Within r²SCAN, Ca4SnSb in P4/mmm is found to have an occupation n_5p per Sb atom of 5.0 and a mean energy of the filled antimony 5p states measured from the Fermi level of -3.10 eV. KBiMnCl6 in P-31c was studied in HSE, where its largest absolute integrated magnetization in any Mn atomic sphere equals 4.51 Bohr magnetons. Within r2SCAN+rVV10, K4Cu2SbAs in Amm2 is found to have a me* of 0.43 m_0. ScCrI6 in P-31m was studied in HSE, where its calculated band gap equals 1.91 eV. Within r2SCAN shifted to the HSE06 gap, IrP2O7 in P-1 is found to have a calculated optical absorption onset relative to Eg of 0.04 eV, a photon energy hν at the 10 per micron onset of direct absorption of 1.85 eV, an absorption coefficient at 589 nm from direct transitions of 22 per μm and a photovoltaic efficiency limit of a 0.5 μm film from direct optical transitions of 22.5 %. Within r²SCAN, KCuThS3 in Cmcm is found to have a me* of 1.10 m_0. Rb3BrCl6 in Pbam was studied in r2SCAN+rVV10, where its mean atomic volume equals 30.7 Å³/atom. Within r2SCAN+rVV10, CsCeFeS3 in P2_1/m is found to have an E_hull of 54 meV per atom, an E_coh per atom of 4.80 eV/atom and a theoretical density of 4.00 g/cm^3. Ca3BiP in P2_1/m was studied in r2SCAN+rVV10, where its me* (9° from [001]) equals 0.18 m_0, its me* at 9° from the (100) plane normal equals 0.26 m_0 and its electron effective mass along [010] equals 0.27 m_0. Zr2IrGa3 in Cm was studied in r²SCAN, where its DOS at the Fermi level (SOC included) equals 0.53 per eV per atom. Within r²SCAN, Mg2Hg2OF6 in Fd-3m is found to have a calculated band gap of 1.71 eV. MgHf2Nb3N6 in C2/m was studied in r²SCAN, where its mean Bader effective charge QB of Mg equals 1.72 e, its mean Bader effective charge QB of Hf equals 2.23 e, its mean Bader effective charge QB of Nb equals 1.76 e and its mean Bader effective charge QB of N equals -1.91 e. Na2TiCl4 in Pbam was studied in r2SCAN+U, where its hydrostatic pressure coefficient of the energy gap equals -38.3 meV/GPa, its calculated band gap volume deformation potential equals 1.09 eV, its calculated derivative of the smallest direct gap with respect to ln V equals 1.13 eV, its volume scaling exponent of the magnetic moment equals 0.05 and its bulk modulus B equals 28.5 GPa. Within r²SCAN, ordered W0.5Mo0.5O3 in R3m is found to have an electron density-of-states effective mass of 3.5 m_0, a conduction band effective density of states Nc at 300 K of 1.7e+20 per cm³, an energy difference between the first and second conduction bands of 0.00 eV, a hole eff. mass of 2.0 m_0, a hole DOS effective mass of 4.3 m_0 and a Nv at 300 K of 2.2e+20 per cm³. LiBaLaBr6 in P-31c was studied in r2SCAN+rVV10, where its electric field gradient Vzz at Li equals -0.014 ×10²¹ V/m², its asymmetry parameter of the electric field gradient at Li equals 0.00, its Li quadrupolar coupling constant CQ (absolute value) equals 0.013 MHz, its highest zero-field quadrupole resonance frequency of the Li nuclei equals 0.007 MHz, its electric field gradient Vzz at Ba equals 0.077 ×10²¹ V/m² and its asymmetry parameter of the electric field gradient at Ba equals 0.00. La3AgGa3Ge2 in P-62m was studied in r²SCAN, where its reflectance at 450 nm equals 55 %, its reflectance at 550 nm equals 61 %, its reflectance at 633 nm equals 61 % and its reflectance at 650 nm equals 61 %. Ta5Cr4Fe in P4/mmm was studied in r²SCAN, where its formation energy from the elements equals 0.04 eV/atom. Within r²SCAN, MnPd2 in Pnma is found to have a modulus of rigidity of 60.8 GPa, a modulus of elasticity of 161 GPa, a ν of 0.33, a theoretical density of 9.98 g/cm^3, a bulk modulus B of 154 GPa and a universal anisotropy of 1.0. Within r2SCAN+U+rVV10, MgV6O5F19 in P1 is found to have a ⟨V_Bader⟩(Mg) of 4.5 Å³, a ⟨V_Bader⟩(V) of 6.5 Å³, a ⟨V_Bader⟩(O) of 13.9 Å³ and a ⟨V_Bader⟩(F) of 13.6 Å³. Within r²SCAN, HfNbC2 in R-3m is found to have a Nb quadrupolar coupling constant CQ (absolute value) of 18.2 MHz, a highest zero-field quadrupole resonance frequency of the Nb nuclei of 3.03 MHz, an electric field gradient Vzz at C of -0.12 ×10²¹ V/m² and an asymmetry parameter of the electric field gradient at C of 0.00. Within r²SCAN, NiNb3Se6 in P6_322 is found to have a C11 of 174 GPa, a C12 of 50.2 GPa, a C13 of 34.5 GPa, a C33 of 111 GPa and a C44 of 48.0 GPa. Zr4SbAs2P in P-6m2 was studied in r²SCAN, where its modulus of rigidity equals 68.9 GPa, its modulus of elasticity equals 174 GPa, its ν equals 0.26, its theoretical density equals 6.59 g/cm^3, its bulk modulus B equals 122 GPa and its universal anisotropy equals 0.83. Within r²SCAN, Cs4UO2(PO4)2 in P42/nmc is found to have an E_hull of 0.0 meV per atom, an E_coh per atom of 5.22 eV/atom, a theoretical density of 4.96 g/cm^3 and a formation energy E_f calculated with spin–orbit coupling (SOC) of -2.681 eV/atom. Within r²SCAN, Sr3Au2Sn4 in C2/m is found to have a mean atomic volume of 28.8 Å³/atom.